Simulation summary

Compound & Symmetry & System & Functional & Remark & Result & measured \\
\hline
cubic RbSe$_4$I & F$\bar{4}$3m, cubic & - & RPBE & - & mean atomic volume 54.4 Å^3/atom & - \\
molybdenum ditelluride & - & isolated sheet, +1% equibiaxial in-plane strain & DFT-LDA & - & lowest q = 0 optical phonon frequency ν$_{opt}$ (minus sign if imaginary) 119.3 cm⁻¹ & - \\
rhombohedral ordered Mg$_{0.25}$Zn$_{0.75}$O & R3m, rhombohedral & uniaxial strain ε = +1% along [1$\bar{1}$00] & GGA-PBEsol & - & electron band mass 0.18 m_0 & - \\
monoclinic CoAgAl$_5$ & Cm, monoclinic & - & GGA-PBE & - & mean atomic volume 15.3 Å^3/atom & - \\
Rb2CrGe3O9 & R3 & - & PBE+U & - & total magnetic moment per atom 0.13 μB per atom & - \\
Pd & Fm-3m & - & r2SCAN+rVV10 & - & density of states within about 0.2 eV of the Fermi energy 2.015 states/eV per atom; Fermi velocity averaged over the Fermi surface 2.975 10⁵ m/s; G$_{Hill}$ 45.55 GPa; Young's modulus (Voigt–Reuss–Hill average) 126.8 GPa; elastic constant C$_{11}$ 228.1 GPa; elastic constant C$_{12}$ 180.2 GPa & shear modulus = 44.1 GPa (polycrystal, 293 K), Young's modulus = 121 GPa (isotropic mean value), C11 = 227.1 GPa (cubic, single crystal), C12 = 173 GPa (fcc) \\
β-molybdenum digermanide & - & +1% isotropic strain within the (001) plane & GGA-PBEsol & - & ε$_⊥$ (normal to the (001) plane) -0.463 % & - \\
monoclinic Y$_3$AlSi$_6$N$_8$O$_6$ & Cm, monoclinic & - & GGA-PBEsol & - & crystal density 4.085 g/cc; mean nearest-neighbour distance 1.763 Å; lattice constant a 10.57 Å; b lattice parameter 10.69 Å; lattice parameter c 4.824 Å; lattice parameter β (conventional cell) 92.39 degrees & - \\
tetragonal Ge$_3$C & P$\bar{4}$m2, tetragonal & ε$_{biax}$ = +2.4% in the (110) plane, all other strains zero & GGA-PBEsol & - & mean nearest-neighbour distance 2.225 Å; shortest Ge–neighbor distance in the first coordination shell 2.111 Å; longest Ge bond length in the first coordination shell 2.415 Å & - \\
trigonal TiAsCl & P3m1, trigonal & -1% isotropic strain within the (0001) plane & PET-OMAD-S+D3(BJ) (machine-learned potential) & - & strain energy E$_s$ 0.366 meV/atom; average in-plane stress (σ$_{xx}$ + σ$_{yy}$)/2 (tensile > 0) -0.264 GPa & - \\
trigonal Se & P3221 & -1.5% uniaxial strain along [11-20] & rev-vdW-DF2 & doubtful: it relaxed to a cell whose proportions differ from the given one's by over 8% & electron band mass 0.09 m_0 & - \\
rhombohedral SbWAs$_3$ & R$\bar{3}$c, rhombohedral & - & PET-MAD-S 1.6 (machine-learned potential) & - & enthalpy of formation 0.33 eV/atom & - \\
orthorhombic WCoPtNi & Pmmm, orthorhombic & - & GGA-PBEsol & - & mean atomic volume 12.7 Å^3/atom & - \\
orthorhombic PbBiFeTiO$_6$ & Imm2, orthorhombic & - & DFT-LDA & - & maximum spin magnetic moment on a single atom 4.014 Bohr magnetons & - \\
monoclinic ordered Sc$_{0.75}$In$_{0.25}$N & P2$_1$/m, monoclinic & - & GGA-PBE & - & computed bandgap energy 0.89 eV & - \\
orthorhombic ordered AlP$_{0.5}$As$_{0.25}$Sb$_{0.25}$ & Pmm2, orthorhombic & -1% isotropic strain within the (010) plane & GFN1-xTB (tight binding) & - & strain energy E$_s$ 1.824 meV/atom; average in-plane stress (σ$_{xx}$ + σ$_{yy}$)/2 (tensile > 0) -1.310 GPa & - \\
tetragonal PbHgSe$_2$ & P4/mmm, tetragonal & under 1.5 GPa pressure & r²SCAN & - & lattice constant a 4.190 Å; lattice parameter c 5.903 Å; crystal density 9.065 g/cc; mean nearest-neighbour distance 2.951 Å & - \\
tetragonal Ta$_4$VC$_5$ & I4/mmm, tetragonal & uniaxial strain ε = +3% along [100] & GGA-PBE & - & lattice parameter c 22.02 Å; crystal density 12.54 g/cc; mean nearest-neighbour distance 2.173 Å; shortest V–neighbor distance in the first coordination shell 2.136 Å; longest V bond length in the first coordination shell 2.241 Å; mean transverse normal strain -0.688 % & - \\
tetragonal ordered Ba$_{0.5}$Ca$_{0.5}$ZrO$_3$ & P4/mmm, tetragonal & - & r²SCAN & doubtful: it includes the strain energy of another functional's geometry & enthalpy of formation -3.52 eV/atom & - \\
hexagonal LiHf$_5$ & P$\bar{6}$2m, hexagonal & - & LDA (VWN) & - & density of states within about 0.2 eV of the Fermi energy 1.149 states/eV per atom & - \\
hexagonal CuTiN$_2$ & P6$_3$/mmc, hexagonal & - & PET-OMat-S (machine-learned potential) & without LO-TO splitting & highest-frequency Γ mode without LO–TO splitting 498 cm⁻¹ & - \\
rhombohedral GaAlS$_3$ & R$\bar{3}$, rhombohedral & - & GGA-PBEsol & - & G$_{Hill}$ 39.91 GPa; Young's modulus (Voigt–Reuss–Hill average) 105.5 GPa; elastic constant C$_{11}$ 169.4 GPa; elastic constant C$_{12}$ 77.19 GPa; elastic constant C$_{13}$ 55.76 GPa & - \\
rhombohedral Ni$_3$Fe & R$\bar{3}$m, rhombohedral & -1.5% isotropic strain within the (0001) plane & EAM (force field) & - & strain energy E$_s$ 6.268 meV/atom; average in-plane stress (σ$_{xx}$ + σ$_{yy}$)/2 (tensile > 0) -6.497 GPa & - \\
face-centered cubic ruthenium metal & - & - & GGA-PBE & - & density of states within about 0.2 eV of the Fermi energy 1.128 states/eV per atom; Fermi velocity averaged over the Fermi surface 6.590 10⁵ m/s; G$_{Hill}$ 189.0 GPa; Young's modulus (Voigt–Reuss–Hill average) 473.2 GPa; elastic constant C$_{11}$ 483.6 GPa; elastic constant C$_{12}$ 235.1 GPa & Ru (P63/mmc): shear modulus = 172.6 GPa, Young's modulus = 414 GPa (static) \\
cubic IrLi$_3$N & Pm$\bar{3}$m, cubic & - & SevenNet-0 (machine-learned potential) & - & G$_{Hill}$ 18.97 GPa; Young's modulus (Voigt–Reuss–Hill average) 48.56 GPa; elastic constant C$_{11}$ 98.81 GPa; elastic constant C$_{12}$ 5.76 GPa; elastic constant C$_{44}$ 9.34 GPa; Poisson's ratio (Voigt–Reuss–Hill average) 0.280 & - \\
Hf3S4Se2 & - & sheet, -1.5% biaxial strain in its plane & GGA-PBEsol & - & computed E$_g$^dir 0.883 eV & - \\
CaTaBiO6 & F-43m & on the lattice of CaTaNbO6 & GGA-PBEsol & - & computed bandgap energy 1.85 eV & - \\
rutile-type ruthenium(IV) oxide & - & uniaxial strain ε = -1% along [001] & GGA-PBEsol & - & mean transverse normal strain 0.384 % & - \\
BiSbSe$_2$Te & - & isolated sheet, +0.75% equibiaxial in-plane strain & GGA-PBEsol & - & VBM depth below vacuum 5.66 eV & - \\
orthorhombic Ba$_3$ZrSn$_2$O$_9$ & Cmmm, orthorhombic & - & r²SCAN & - & enthalpy of formation -2.90 eV/atom & - \\
cubic Na$_2$CdPb & F$\bar{4}$3m, cubic & - & revPBE & doubtful & Fermi velocity averaged over the Fermi surface 6.745 10⁵ m/s & - \\
tetragonal MnFePt$_3$Ni$_3$ & P4mm, tetragonal & - & SevenNet-l3i5 (machine-learned potential) & without LO-TO splitting & highest-frequency Γ mode without LO–TO splitting 321 cm⁻¹ & - \\